Computed values

1. NaTaSe2 (space group P63/mmc), (10-10) surface: DFT-r2SCAN VBM depth below vacuum 3.9 eV
2. monoclinic SrBaI4 (space group P2/m, #10), (001) face: r²SCAN+rVV10 VBM depth below vacuum 7.0 eV
3. trigonal AlGa5Sb5As (space group P3m1, #156), (11-20) face: r²SCAN+rVV10 VBM depth below vacuum 4.8 eV
4. monoclinic Sn4Ag3Li5O12 (space group C2/m, #12), (001) face: r²SCAN+rVV10 VBM depth below vacuum 4.3 eV
5. monoclinic MgNa2GeO4 (space group Pc, #7), (010) face: DFT-r2SCAN VBM depth below vacuum 5.3 eV
6. orthorhombic AgSi2P3 (space group Cmc2_1, #36), (110) face: r²SCAN+rVV10 VBM depth below vacuum 5.6 eV
7. monoclinic Al2InScO6 (space group P2_1/m, #11), (12-1) face: DFT-r2SCAN VBM depth below vacuum 6.8 eV
8. orthorhombic Hg2Mg2Ag2Tl3LiS10 (space group C222, #21), (011) face: DFT-r2SCAN VBM depth below vacuum 5.9 eV
9. CuCrO4 (space group P-1), (001) surface: r²SCAN+U+rVV10 VBM depth below vacuum 8.2 eV
10. scheelite-type ReRbO4, (001) face: DFT-r2SCAN VBM depth below vacuum 7.8 eV
11. monoclinic MnLiS2 (space group C2/m, #12), (11-1) face: DFT-r2SCAN VBM depth below vacuum 5.1 eV
12. orthorhombic CuZnGa2AlNH3Se5S (space group Pmn2_1, #31), (010) face: r²SCAN+rVV10 VBM depth below vacuum 1.7 eV
13. V2(OH)2C (space group C2/m), (001) surface: r²SCAN+D4 VBM depth below vacuum 1.6 eV
14. orthorhombic Bi2O3 (space group P2_12_12, #18), (010) face: DFT-r2SCAN VBM depth below vacuum 5.2 eV
15. trigonal In2SbSe2 (space group P-3m1, #164), (0001) face: r²SCAN+rVV10 VBM depth below vacuum 5.0 eV
16. MgCdZn2Te4 (space group I-42m), (102) surface: DFT-r2SCAN VBM depth below vacuum 5.6 eV